When the nearest metal to an H on metal at interstitial H (charge -1) in amorphous InGaZnO₄ generated with a cooling rate of 270 K/ps is calculated with LAK on r2SCAN geometries (remark: such values missed their lab check; a learned potential made the glass; some sites aren't minima in HSE06; some sites include a lasting rearrangement of the glass; most sites probably have a lower form), the ⁶⁷Zn QCC magnitude (C_Q), avg. of 14 sites where the metal is Zn is 23.2 MHz, the ⁶⁷Zn NMR quadrupolar coupling magnitude abs(C_Q), lowest of 14 Zn sites is 10.9 MHz, the maximum magnitude of the ⁶⁷Zn quadrupolar coupling constant C_Q over 14 sites where that atom is Zn is 49.3 MHz, the site-to-site variation in the absolute ⁶⁷Zn quadrupole coupling constant C_Q (1σ, 14 zinc sites) is 10.1 MHz, the size of the quadrupole coupling C_Q of ⁶⁷Zn (mean over the 9 sites where it's bonded to 3 O and 1 H) is 20.2 MHz and the size of the quadrupole coupling C_Q of ⁶⁷Zn (mean over the 4 sites where it's bonded to 4 O and 1 H) is 23.6 MHz.